1. Bi3AsSe3O4 [Amm2]: DFT-r2SCAN crystal density 7.793 g cm⁻³, ⟨dNN⟩ 2.288 Å, a-axis length 8.158 Å, b-axis lattice constant 3.853 Å, lattice parameter c 13.60 Å, mean bond length at the Bi site for 4-fold coordination 2.436 Å
2. ordered BaLaZr1.5Ti0.5N5 [I4mm]: DFT-r2SCAN crystal density 5.917 g cm⁻³, ⟨dNN⟩ 2.210 Å, a-axis length 5.819 Å, lattice parameter c 16.81 Å, mean bond length at the Ti site for 5-fold coordination 2.019 Å, mean bond length at the Zr site for 5-fold coordination 2.137 Å
3. Fe2MnGe [I4/mmm]: DFT-PBEsol crystal density 8.982 g cm⁻³, ⟨dNN⟩ 2.431 Å, mean bond length at the Ge site for 8-fold coordination 2.431 Å
4. PbSnPd2F12 [R-3m]: DFT-HSE06 crystal density 5.888 g cm⁻³, ⟨dNN⟩ 2.007 Å, a-axis length 7.313 Å, lattice parameter c 14.01 Å, mean bond length at the Pb site for 12-fold coordination 2.761 Å, mean bond length at the Sn site for 12-fold coordination 2.726 Å
5. Sn2SiTe2SeS [Cm]: DFT-HSE06 crystal density 4.186 g cm⁻³, ⟨dNN⟩ 2.406 Å, a-axis length 10.75 Å, b-axis lattice constant 8.208 Å, lattice parameter c 6.279 Å, lattice parameter β (conventional cell) 115.2 degrees
6. ordered Hf3Te0.5S0.5 [I222]: DFT-r2SCAN crystal density 12.48 g cm⁻³, ⟨dNN⟩ 2.710 Å, a-axis length 5.341 Å, b-axis lattice constant 10.58 Å, lattice parameter c 11.59 Å, mean bond length at the Te site for 9-fold coordination 2.932 Å
7. Pt4CoMn4Fe [Amm2]: DFT-PBEsol crystal density 13.99 g cm⁻³, ⟨dNN⟩ 2.478 Å, a-axis length 4.312 Å, b-axis lattice constant 2.838 Å, lattice parameter c 21.62 Å, mean bond length at the Co site for 12-fold coordination 2.603 Å
8. BiSn2SbS5 [Cm]: DFT-r2SCAN crystal density 5.048 g cm⁻³, ⟨dNN⟩ 2.641 Å, a-axis length 12.98 Å, b-axis lattice constant 5.665 Å, lattice parameter c 9.137 Å, lattice parameter β (conventional cell) 134.5 degrees
9. Ag3KClF5 [Pm]: DFT-r2SCAN crystal density 4.591 g cm⁻³, ⟨dNN⟩ 2.205 Å, a-axis length 6.978 Å, b-axis lattice constant 3.711 Å, lattice parameter c 7.440 Å, lattice parameter β (conventional cell) 112.2 degrees
10. InSeS [Cm]: rVV10 crystal density 4.933 g cm⁻³, ⟨dNN⟩ 2.508 Å, avg. NN distance (Se) 2.466 Å, avg. NN distance (S) 2.424 Å
11. SnGe2SiS8 [P-4]: DFT-PBEsol crystal density 3.161 g cm⁻³, ⟨dNN⟩ 2.208 Å, a-axis length 5.592 Å, lattice parameter c 9.213 Å, mean bond length at the S site for 2-fold coordination 2.258 Å
12. ZnCd2In3P3Se3 [Cm]: DFT-PBEsol crystal density 5.180 g cm⁻³, ⟨dNN⟩ 2.479 Å, a-axis length 7.223 Å, b-axis lattice constant 12.52 Å, lattice parameter c 7.248 Å, lattice parameter β (conventional cell) 109.4 degrees